Calculated properties

With r2SCAN+rVV10, we obtain for Cmcm La3TaO7(100) deposited on Cmc21 SrBi2Ta2O9(100) a separation work of 1.29 J/m^2, a shortest interatomic distance across the interface of 2.04 Å and an interfacial dipole of -1.37 eV.
With r2SCAN+rVV10, we obtain for In(101) deposited on Ti-terminated Ti2GaC(0001) an ideal work of separation (W_sep) of 3.11 J/m^2, an effective work of adhesion min(W_sep, 2γ_metal) of 1.03 J/m^2, an equilibrium wetting angle θeq of 0 ° and an interfacial separation of 2.36 Å.
Calculations on P63/mmc Li3P(10-11) deposited on P4mm BaTiO3(110) with r2SCAN+rVV10 yield a separation work of 1.34 J/m^2, a shortest interatomic distance across the interface of 1.73 Å and an interfacial dipole of -0.832 eV.
With r2SCAN+rVV10, we obtain for P21/c MoO2(010) deposited on P6422 TaSi2(0001) a separation work of 2.49 J/m^2, a shortest interatomic distance across the interface of 1.70 Å and a contact potential of 1.86 eV.
Calculations on Cmce LaOS(201) deposited on Fm-3m AgCl(110) with r2SCAN+rVV10 yield a separation work of 1.13 J/m^2, a shortest interatomic distance across the interface of 2.13 Å and an interfacial dipole of -0.684 eV.
With r2SCAN+rVV10, we obtain for Fm-3m NbN(100) deposited on P63/mmc Pm(0001) a separation work of 2.46 J/m^2, a shortest interatomic distance across the interface of 2.43 Å and a contact potential of -0.231 eV.
With r2SCAN+rVV10, we obtain for R-3m Ti8C5(0001) deposited on P63/mmc Mg(10-10) a separation work of 3.05 J/m^2, a shortest interatomic distance across the interface of 2.15 Å and a contact potential of 1.23 eV.
Calculations on P-62m TaN(10-11) on C2/c Pd5B2(100) with r2SCAN+rVV10 yield a separation work of 2.72 J/m^2, a shortest interatomic distance across the interface of 2.06 Å and a contact potential of -0.792 eV.
With r2SCAN+rVV10, we obtain for R-3m Sb2Te2Se(0001) deposited on F-43m GaAs(110), fit 3 a separation work of 0.233 J/m^2, a shortest interatomic distance across the interface of 3.55 Å and an interfacial dipole of -0.0148 eV.
Calculations on P-4m2 AlInAs2(001) [zincblende (100)] on I-4 InPS4(100) with r2SCAN+rVV10 yield a separation work of 0.333 J/m^2, a shortest interatomic distance across the interface of 2.55 Å and an interfacial dipole of -0.454 eV.
Calculations on I-42d SiO2(001) on P-4m2 InGaSb2(100) [zincblende (110)] with r2SCAN+rVV10 yield a separation work of 0.447 J/m^2, a shortest interatomic distance across the interface of 1.81 Å and an interfacial dipole of 0.682 eV.
With r2SCAN+rVV10, we obtain for Pm-3m TiRu(100) deposited on Fm-3m SnTe(100), fit 3 (remark: this method failed a lab check: work of separation) a separation work of 2.88 J/m^2.